With MACE-MPA-0 (machine-learned potential), we obtain for CsPbInCl6 (P312) (+0.75% biaxial strain in the (0001) plane) a cell volume per atom of 40.0 Å^3/atom.

With r²SCAN, we obtain for LiNaTa2S6 (Amm2) a mass per unit volume of 3.211 g/cc, an average nearest-neighbor distance of 2.341 angstrom, a unit-cell parameter a of 7.788 angstrom, a b lattice parameter of 7.109 angstrom, a c of 10.91 angstrom and a first-shell ⟨d⟩ at the S site of 2.411 angstrom.

With PET-MAD-S 1.6 (machine-learned potential), we obtain for RuRh2In3 (I4/mmm) (+2.25% biaxial strain in the (001) plane, other dimensions held) a strain energy of 16.64 meV atom⁻¹ and an average in-plane stress (tensile positive) of 6.872 GPa.

With r²SCAN, we obtain for Ti2CN (P3m1) a mass per unit volume of 5.101 g/cc, an average nearest-neighbor distance of 2.130 angstrom, a unit-cell parameter a of 2.986 angstrom and a c of 15.40 angstrom.

Calculations on LiLuCl4 (I41/a) (+2.4% biaxial strain in the (100) plane, other dimensions held) with r²SCAN yield a theoretical band-gap energy of 5.26 eV.

Calculations on La2GaTe (Cmcm) with HSE06 (remark: without LO-TO splitting) yield an ω_max(Γ) of 159 1/cm.

With HSE06, we obtain for PdCl2 (Pa-3) a DOS within ~0.4 eV of EF of 0.515 states/eV per atom.

Calculations on Au3InBi (P3m1) (+3% biaxial strain in the (0001) plane) with PBEsol yield a cell volume per atom of 23.0 Å^3/atom.

Calculations on PdPt3Se8 (R-3) with r²SCAN yield a DOS within ~0.4 eV of EF of 0.609 states/eV per atom.

With r²SCAN, we obtain for Ca2LaGaCu2Se6 (Pm) a cell volume per atom of 23.9 Å^3/atom.

Calculations on Hg3Cd2S5 (R3m) with r²SCAN yield a cell volume per atom of 25.9 Å^3/atom.

Calculations on C4H10N4O2 (P21/c) with HSE06+D3 yield a shortest H–X distance (X in the first shell) of 0.991 angstrom and a distance from H to its farthest first-shell neighbor of 1.094 angstrom.

Calculations on NaCu2LaAs2 (P-3m1) with TM (remark: doubtful: it includes the strain energy of another functional's geometry) yield a formation energy from the elements of -0.66 eV/atom.

With HSE06, we obtain for Pt2Ti3Si4 (P3m1) a cell volume per atom of 16.3 Å^3/atom.

With LDA, we obtain for CdGaAsSe (R3m) (remark: doubtful: it includes the strain energy of another functional's geometry) a formation energy from the elements of -0.39 eV/atom.

With PBEsol, we obtain for Cd4SnSe5 (I-4) (on the lattice of Cd4ZnSe5) an electron effective mass m* of 0.48 m₀.

With HSE06, we obtain for Na2ZnSiSe4 (I-4) (at 6 GPa) a unit-cell parameter a of 6.664 angstrom, a c of 7.825 angstrom, a mass per unit volume of 4.352 g/cc, an average nearest-neighbor distance of 2.406 angstrom, a shortest Na–X distance (X in the first shell) of 2.705 angstrom and a distance from Na to its farthest first-shell neighbor of 2.955 angstrom.

With r²SCAN, we obtain for WMo3 (P2/m) (-0.75% uniaxial strain along [001]) a cell volume per atom of 15.7 Å^3/atom.

With TM, we obtain for KTiCl3 (P63/mmc) a cell volume per atom of 23.5 Å^3/atom.

Calculations on In2B2As3Sb (Fmm2) (at 0.5 GPa) with LDA yield a theoretical band-gap energy of 0.00 eV.

Calculations on CaHgGe (P4/nmm) with PET-MAD-S 1.6 (machine-learned potential) yield a modulus of rigidity (Hill average) of 22.39 GPa, a Hill-averaged Young's modulus of 58.25 GPa, a structural energy difference relative to the P63/mmc form of 89.16 meV atom⁻¹, a VRH Poisson's ratio of 0.301, a longitudinal wave velocity of the polycrystalline aggregate of 3.301 km/s and a transverse acoustic velocity vT in polycrystalline form of 1.762 km/s.

Calculations on HfZr3O8 (I-42m) (+1.5% biaxial strain in the (100) plane) with HSE06 yield a theoretical direct gap Eg,dir of 5.690 eV and a median photon energy of the optical transitions of 9.779 eV.

With SG4, we obtain for NbPtCu4 (F-43m) (+2.4% biaxial strain in the (001) plane) a DOS within ~0.2 eV of EF of 0.601 states/eV per atom, a strain energy of 14.39 meV atom⁻¹ and an average in-plane stress (tensile positive) of 7.585 GPa.

With PET-OMAD-S+D3(BJ) (machine-learned potential), we obtain for SiH8 (I-4m2) (at 1 GPa) (remark: without LO-TO splitting) an ω_max(Γ) of 4068 1/cm.